Compound, Space group, System, Theory, Result
TaAsTe, "P4/nmm, no. 129", -, r²SCAN, density of electronic states g(E) within roughly 0.2 eV on either side of the Fermi level 0.576 states/eV per atom
Sn3S4Te2, "P3m1, no. 156", -, HSE06+D3(BJ), density of electronic states g(E) within roughly 0.2 eV on either side of the Fermi level 0.223 states/eV per atom
Hf2CN, "C2/m, no. 12", -, LDA, density of electronic states g(E) within roughly 0.2 eV on either side of the Fermi level 0.222 states/eV per atom
ScCr2Ge2, I4/mmm, -1.5% biaxial strain in the (001) plane, GGA-PBEsol, density of electronic states g(E) within roughly 0.2 eV on either side of the Fermi level 0.529 states/eV per atom; largest local magnetic moment (spin contribution) 1.768 μ_B; energy difference ΔE with respect to the unstrained lattice 4.280 meV per atom; mean in-plane stress (negative in compression) -2.790 GPa